DFT results

formula, case, theory, remark, result
TS1 for Si–Sn bond cleavage in SiH2(OH)-SnH3 (SiGeSn cluster model) by aqueous HF2⁻, "3 further explicit waters, etchant at 1 mol/L, direct path with no adduct; at this point: Si-F forms, Si-Sn breaks and 2 H transfers", ωB97M-V/SMD//B3LYP-D4, -, Wiberg bond index of the Si–Sn bond to the leaving group 0.88; IAO net charge q(Si) of the central atom 0.90 e; IAO atomic charge on the departing Sn atom 0.34 e; Si-F Wiberg bond order (forming bond) 0.14
"Kr–Re pair (neutral atoms, isolated)", "zero of energy at infinitely separated atoms, lowest electronic state obtained", scalar-relativistic PBE0, not checked against measurements, interaction potential at an internuclear distance of 0.35 Å 9184.6 eV; interaction potential at an internuclear distance of 0.4 Å 6298.3 eV; interaction potential at an internuclear distance of 0.45 Å 4446.1 eV; interaction potential at an internuclear distance of 0.5 Å 3175.4 eV; interaction potential at an internuclear distance of 0.6 Å 1664.3 eV; interaction potential at an internuclear distance of 0.7 Å 941.5 eV
gas-phase ion-pair formation e⁻ + SiMe2(NHMe) → SiMe2⁻ + NHMe⁺ (rearranged) + e⁻, -, B2GP-PLYP-D3(BJ)//ωB97X-D3(BJ), not checked against measurements, 0 K thermochemical limit for the reaction 8.75 eV
amorphous Si3N4 with 4.3 NH2 and 4.3 NH per nm², "full inhibitor layer of pinacolborane (bound by HBpin + H* → BC6H12O2* + H2), 1.16 nm² cell, 1.7 molecules per nm²", HSE06-D3(BJ)//r2SCAN+rVV10, r2SCAN+rVV10 missed its lab check on layers' densities and losses; one patch of a glass that a learned potential made; the slab has a lower form, total reaction energy of the layer divided by its number of molecules -1.25 eV; reaction energy for reinstating the most weakly bound molecule in the layer -1.27 eV
gas-phase reaction Cu(hfac)(thf) → Cu(hfac) + THF, "hfac: hexafluoroacetylacetonato, thf: tetrahydrofuran", a collision-limit estimate on PBE0-D3(BJ), not checked against measurements, "log10(k∞,max/s⁻¹) at 200 °C 6.7; log10(k∞,max/s⁻¹) at 300 °C 8.8; log10(k∞,max/s⁻¹) at 400 °C 10.2"
"ionizing electron–RuH(CO)4 collision in the gas phase that yields the RuH(CO)3 cation, a neutral CO fragment and 2 free electrons", -, PBE0-D3(BJ)//ωB97X-D3(BJ), not checked against measurements, 0 K thermochemical limit for the reaction 8.88 eV
P21/c HfO2 with 12.5% of the cations replaced by Ti, "epitaxially strained to the (111) plane of the polar phase at -2% biaxial strain, in its own lowest-energy orientation, single Hf28Ti4O64 SQS", r2SCAN+rVV10, the monoclinic phase is strongly distorted, mass density ρ 9.603 g/cc; ω_eff of the polar phonons 275 cm^-1
Mo(110) with its terrace covered by 0.9 F per nm², "etch step *Mo + *F → MoF(g) (the Mo is an adatom, and takes F from the terrace), in-plane supercell area: 1.12 nm2", r2SCAN+rVV10, -, Mo-F separation at the saddle point (bond formed in the reaction) 2.80 Å; Mo–F separation at the saddle point (shortest of 3 bonds broken in the reaction) 3.04 Å; Mo–F separation at the saddle point (longest of 3 bonds broken in the reaction) 5.39 Å; lower limit of the imaginary vibrational frequency at the transition state 138 cm^-1